With r²SCAN, we obtain for NbScH₄ (P4/mmm) a distance between the nearest niobium and hydrogen atoms of 1.97 angstrom and a distance between the nearest scandium and hydrogen atoms of 2.05 angstrom.

With r²SCAN, we obtain for Ga₃IrLa₂ (Cm) a distance between the nearest iridium and gallium atoms of 2.52 angstrom, a nearest-neighbour spacing d(Ga–Ga) of 2.58 angstrom, a distance between the nearest lanthanum and iridium atoms of 3.10 angstrom and a distance between the nearest lanthanum and gallium atoms of 3.15 angstrom.

With r²SCAN, we obtain for La₂ONCl (C2/m) a distance between the nearest lanthanum and nitrogen atoms of 2.20 angstrom, a distance between the nearest lanthanum and oxygen atoms of 2.35 angstrom and a distance between the nearest lanthanum and chlorine atoms of 3.18 angstrom.

With r²SCAN, we obtain for Au₄Pd₅ (C2/m) a distance between the nearest palladium and gold atoms of 2.79 angstrom.

With r2SCAN+U, we obtain for Li₅VP₂O₈F₂ (P2₁/c) a distance between the nearest phosphorus and oxygen atoms of 1.52 angstrom, a distance between the nearest lithium and fluorine atoms of 1.87 angstrom, a distance between the nearest lithium and oxygen atoms of 1.94 angstrom and a distance between the nearest vanadium and oxygen atoms of 1.95 angstrom.

With r2SCAN+rVV10, we obtain for C10H6Br4Cl2HgN2 (P-4b2) a distance between the nearest carbon and hydrogen atoms of 1.08 angstrom, a distance between the nearest carbon and nitrogen atoms of 1.33 angstrom, a nearest-neighbour spacing d(C–C) of 1.39 angstrom, a distance between the nearest carbon and bromine atoms of 1.89 angstrom, a distance between the nearest mercury and nitrogen atoms of 2.38 angstrom and a distance between the nearest hydrogen and chlorine atoms of 2.63 angstrom.

Calculations on VPu₃Rb₂O₁₂ (C2/m) with r2SCAN+U yield a distance between the nearest vanadium and oxygen atoms of 1.80 angstrom, a distance between the nearest plutonium and oxygen atoms of 1.87 angstrom and a distance between the nearest rubidium and oxygen atoms of 3.16 angstrom.

With r²SCAN, we obtain for RuK₂O₂F₄ (C2/m) a distance between the nearest ruthenium and oxygen atoms of 1.71 angstrom, a distance between the nearest ruthenium and fluorine atoms of 1.98 angstrom and a distance between the nearest potassium and fluorine atoms of 2.82 angstrom.